rev-vdW-DF2 run on NH3 adsorbed on Ir(111) precovered with 1.9 (MeCp) per nm², 1.61 nm² cell finished: d(N_ads–Ir_surf), shortest = 2.16 angstrom, longest N–H bond in the adsorbed species = 1.03 angstrom